Calculated properties

BiSb3Te6(0 1 0) (Imm2), 12.6 Å slab by r2SCAN (remark: doubtful: the cells may differ in a second way, such as a distortion that only some of them made, so their differences needn't come from the stated change) → surface energy -0.07 J/m2
TiNiGeSi (Pmn21), (100) surface, 7.7 Å film by r2SCAN → surface energy 1.24 J/m2